First-principles data

* SrCaFe2As2F2 [P4mm]: DFT-HSE06 electronic part of the relative permittivity (εel) 50.9, index of refraction 7.14, n_max − n_min 6.498, reflectivity below the band gap 0.569, optical polarizability 31.3 Å³ per formula unit
* Mg3VO4 [Cmmm]: PBEsol+U electronic part of the relative permittivity (εel) 3.84, ε0 − ε∞ 6.18, index of refraction 1.96, n_max − n_min 0.090, reflectivity below the band gap 0.105, optical polarizability 8.84 Å³ per formula unit
* CuNi3O4 [Cmmm]: DFT-HSE06 electronic part of the relative permittivity (εel) 5.39, index of refraction 2.32, n_max − n_min 0.186, reflectivity below the band gap 0.158, optical polarizability 10.5 Å³ per formula unit
* CuCd2GaSe4 [I-42m]: r²SCAN and r²SCAN+rVV10 electronic part of the relative permittivity (εel) 8.16, ε0 − ε∞ 3.06, index of refraction 2.86, n_max − n_min 0.024, reflectivity below the band gap 0.232, optical polarizability 33.4 Å³ per formula unit
* BSeF [R3m]: r²SCAN and r²SCAN+rVV10 electronic part of the relative permittivity (εel) 4.46, ε0 − ε∞ 1.24, index of refraction 2.11, n_max − n_min 0.720, reflectivity below the band gap 0.128, optical polarizability 6.08 Å³ per formula unit
* cobalt orthotellurate (Co3TeO6) [R3]: DFT-HSE06 electronic part of the relative permittivity (εel) 4.29, index of refraction 2.07, n_max − n_min 0.052, reflectivity below the band gap 0.122, optical polarizability 13.5 Å³ per formula unit
* Ag4Cu3F10 [I4/mmm]: PBEsol+U (remark: has imaginary modes) electronic part of the relative permittivity (εel) 3.51, index of refraction 1.87, n_max − n_min 0.079, reflectivity below the band gap 0.092, optical polarizability 23.9 Å³ per formula unit, ωLO,max 542 cm⁻¹
* aluminium monoxycarbide (Al2CO) [Pna2_1]: DFT-HSE06 electronic part of the relative permittivity (εel) 4.82, index of refraction 2.20, n_max − n_min 0.050, reflectivity below the band gap 0.140, optical polarizability 5.95 Å³ per formula unit; vs experiment: Al2CO (hexagonal, P63mc): refractive index 2.11 (at 589 nm, in the basal plane)